compound	system	functional	result
H-covered 4H-SiC(0001) surface with steps one bilayer high	reaction Al(CH3)3(g) + H* → Al(CH3)2* + CH4(g) (exchange with a surface group; the two bonds swap partners) at a surface C atom at a step's edge, surface cell area 2.62 nm²	r2SCAN+rVV10	TS distance between the Al and C atoms that become bonded 3.31 Å; TS distance between the C and H atoms that become bonded 1.28 Å; d(Al–C) at the TS (bond cleaved) 2.16 Å; d(C–H) at the TS (bond cleaved) 1.68 Å; minimum possible magnitude of the imaginary frequency at the saddle point 865 1/cm
bare Ir(111)	reaction AlMe2(OiPr) → AlMe(OiPr)* + Me* (dissociative adsorption), 1.02 nm² cell	r2SCAN+rVV10	d(Al–C) at the TS (bond cleaved) 2.66 Å; minimum possible magnitude of the imaginary frequency at the saddle point 87 1/cm